Calculated properties

- orthorhombic Y3Ge4(001) on a tetragonal InGaP2(100) [zincblende (110)] substrate: r²SCAN+rVV10 with HSE06 band edges (remark: this method failed a lab check: a barrier's change between two metals on one substrate) electron barrier 1.11 eV, hole barrier 0.672 eV
- single-layer SnO/Al(111): r²SCAN+rVV10 with HSE06 band edges (remark: this method failed a lab check: a barrier's change between two contacts, against spectra) electron barrier 1.59 eV, hole barrier 2.40 eV
- hexagonal MoC(10-10) on an orthorhombic PbZrO3(001) substrate: r²SCAN+rVV10 with HSE06 band edges (remark: this method failed a lab check: a barrier's change between two metals on one substrate) electron barrier 1.48 eV, hole barrier 2.05 eV
- cubic YPd3(100) on a zircon-type ZrSiO4(110) substrate: r²SCAN+rVV10 with HSE06 band edges (remark: this method failed a lab check: a barrier's change between two metals on one substrate) electron barrier 1.35 eV, hole barrier 5.14 eV
- tetragonal ZrAl3(001) on a tetragonal AlInP2(001) [zincblende (100)] substrate: r²SCAN+rVV10 with HSE06 band edges (remark: this method failed a lab check: a barrier's change between two metals on one substrate) electron barrier 1.35 eV, hole barrier 0.840 eV
- orthorhombic ZrTe5(010) on a layered LiNbO2(0001) substrate: r²SCAN+rVV10 with HSE06 band edges (remark: this method failed a lab check: a barrier's change between two metals on one substrate) electron barrier 2.18 eV, hole barrier 0.181 eV
- monoclinic CuAl(11-2) on a cubic TiPtSn(110) substrate: r²SCAN+rVV10 with HSE06 band edges (remark: this method failed a lab check: a barrier's change between two metals on one substrate) electron barrier 0.492 eV, hole barrier 0.713 eV
- Fm-3m Ag(110) on R-3c InBO3(10-11): r²SCAN+rVV10 with HSE06 band edges (remark: this method failed a lab check: a barrier's change between two metals on one substrate) electron barrier 1.35 eV, hole barrier 3.41 eV
- Fm-3m Pd(110) on P4/nmm WO3(001), fit 2: r²SCAN+rVV10 with HSE06 band edges (remark: this method failed a lab check: a barrier's change between two metals on one substrate) electron barrier -0.445 eV, hole barrier 2.11 eV
- cubic TiN(100) on a rhombohedral CaPdF6(01-12) substrate: r²SCAN+rVV10 with HSE06 band edges (remark: this method failed a lab check: a barrier's change between two metals on one substrate) electron barrier 0.660 eV, hole barrier 3.77 eV
- P6/mmm YSi2(10-10) on P-4m2 AlGaAs2(112) [zincblende (110)], fit 4: r²SCAN+rVV10 with HSE06 band edges (remark: this method failed a lab check: a barrier's change between two metals on one substrate) electron barrier 1.12 eV, hole barrier 0.627 eV
- cubic VH2(110) on a tetragonal ZnGeAs2(101) substrate: r²SCAN+rVV10 with HSE06 band edges (remark: this method failed a lab check: a barrier's change between two metals on one substrate) electron barrier 0.844 eV, hole barrier 0.178 eV
- trigonal TiSe2(0001) on an orthorhombic Ag2BaSnSe4(001) substrate: r²SCAN+rVV10 with HSE06 band edges (remark: this method failed a lab check: a barrier's change between two metals on one substrate) electron barrier 0.825 eV, hole barrier 0.0476 eV
- tetragonal CoPt(101) on an orthorhombic GeS(100) substrate: r²SCAN+rVV10 with HSE06 band edges (remark: this method failed a lab check: a barrier's change between two metals on one substrate) electron barrier 0.784 eV, hole barrier 0.905 eV
- Fm-3m YP(100) on P212121 Ag2GeO3(001): r²SCAN+rVV10 with HSE06 band edges (remark: this method failed a lab check: a barrier's change between two metals on one substrate) electron barrier 0.0165 eV, hole barrier 1.22 eV
- HfGe2/InP(110) contact: r²SCAN with HSE06 band edges (remark: this method failed a lab check: a barrier's change between two contacts on one III–V crystal; this method failed a lab check: a barrier's change between two nitrides or other such compounds on Si or Ge) electron barrier 0.113 eV, hole barrier 1.22 eV
- cubic LaNi2(100) on a cubic CaS(100) substrate: r²SCAN+rVV10 with HSE06 band edges (remark: this method failed a lab check: a barrier's change between two metals on one substrate) electron barrier 0.392 eV, hole barrier 3.00 eV
- L21 Co2FeAl(111) on an orthorhombic Ag3PSe4(010) substrate: r²SCAN+rVV10 with HSE06 band edges (remark: this method failed a lab check: a barrier's change between two metals on one substrate) electron barrier 0.812 eV, hole barrier 0.516 eV
- fcc Cu(111) on an orthorhombic Au2O3(110) substrate: r²SCAN+rVV10 with HSE06 band edges (remark: this method failed a lab check: a barrier's change between two metals on one substrate) electron barrier 1.39 eV, hole barrier 1.11 eV
- hexagonal NiSb(10-11) on a tetragonal AgLaOS(102) substrate: r²SCAN+rVV10 with HSE06 band edges (remark: this method failed a lab check: a barrier's change between two metals on one substrate) electron barrier 0.550 eV, hole barrier 1.84 eV
- hexagonal Zn(0001) on a rhombohedral NaRhO2(0001) substrate: r²SCAN+rVV10 with HSE06 band edges (remark: this method failed a lab check: a barrier's change between two metals on one substrate) electron barrier 2.09 eV, hole barrier 1.16 eV
- monoclinic Ta2Se3(10-1) on a tetragonal InGaP2(100) [zincblende (110)] substrate: r²SCAN+rVV10 with HSE06 band edges (remark: this method failed a lab check: a barrier's change between two metals on one substrate) electron barrier 0.935 eV, hole barrier 0.845 eV
- hexagonal Pr(0001) on a palmierite-type Ba3V2O8(0001) substrate: r²SCAN+rVV10 with HSE06 band edges (remark: this method failed a lab check: a barrier's change between two metals on one substrate; 4f levels left out) electron barrier 0.485 eV, hole barrier 4.86 eV
- marcasite-type NiSb2(110) on an orthorhombic InGaN2(010) [wurtzite (10-10)] substrate: r²SCAN+rVV10 with HSE06 band edges (remark: this method failed a lab check: a barrier's change between two metals on one substrate) electron barrier 0.106 eV, hole barrier 1.49 eV